DFT results

With TM, we obtain for a Cl-on-O substitution (4-fold site) in NiCu3O6 in No. 65 (1 out of 18) a density of electronic states g(E) within roughly 0.4 eV on either side of the Fermi level of 0.470 states/eV per atom, a spin polarization ratio near the Fermi energy of -13.58 %, a total spin moment per cell of 9.437 Bohr magnetons and a max. atomic spin moment ms of 0.837 Bohr magnetons.
Calculations on Ti2CoNiSi2 in Pmc21 with DFT (LDA) yield a density of electronic states g(E) within roughly 0.4 eV on either side of the Fermi level of 0.736 states/eV per atom.
With DFT-PBEsol, we obtain for a neutral N vacancy in ScNiNO in No. 47 (periodic cell with 32 atoms) a density of electronic states g(E) within roughly 0.4 eV on either side of the Fermi level of 0.345 states/eV per atom, a total spin moment per cell of 0.003 Bohr magnetons and a max. atomic spin moment ms of 1.039 Bohr magnetons.
With DFT-r2SCAN, we obtain for a neutral H interstitial defect in MoSi in No. 129 (periodic cell with 32 atoms) a density of electronic states g(E) within roughly 0.4 eV on either side of the Fermi level of 0.337 states/eV per atom.
With DFT-HSE06, we obtain for Ti2CoCuAl4 in No. 166 a density of electronic states g(E) within roughly 0.4 eV on either side of the Fermi level of 0.521 states/eV per atom.
With DFT-r2SCAN, we obtain for a neutral Cu vacancy in AgCuAl6 in No. 225 (periodic cell with 32 atoms) (remark: doubtful) a density of electronic states g(E) within roughly 0.4 eV on either side of the Fermi level of 0.372 states/eV per atom.
Calculations on Zr4Ti2NbBi in No. 38 with DFT (LDA) yield a density of electronic states g(E) within roughly 0.4 eV on either side of the Fermi level of 1.229 states/eV per atom.
With OFR2, we obtain for a neutral N vacancy (next to 3 Mo and 3 W) in Ta2W2MoN5 in No. 187 (periodic cell with 40 atoms) a density of electronic states g(E) within roughly 0.4 eV on either side of the Fermi level of 0.330 states/eV per atom.
With SOGGA, we obtain for neutral antisite Ag on the Pd sublattice in LaPd4Ag2 in No. 139 (periodic cell with 28 atoms) a density of electronic states g(E) within roughly 0.4 eV on either side of the Fermi level of 0.404 states/eV per atom.
Calculations on a neutral S self-interstitial in Y5S7 in No. 12 (periodic cell with 36 atoms) with TASK yield a density of electronic states g(E) within roughly 0.4 eV on either side of the Fermi level of 0.090 states/eV per atom.
Calculations on Ta substituting for In in D019 Ti3In in P63/mmc (1 in 6) with DFT-PBEsol yield a density of electronic states g(E) within roughly 0.4 eV on either side of the Fermi level of 1.223 states/eV per atom.
Calculations on Zr6PdBi2 in P31m with r2SCAN+SOC yield a density of electronic states g(E) within roughly 0.4 eV on either side of the Fermi level of 0.696 states/eV per atom.